Calculated properties

Li₂GeS₃ (space group Cc, #9) by DFT-PBE -> mean distance from the Li site to its 4 nearest neighbours 2.457 Å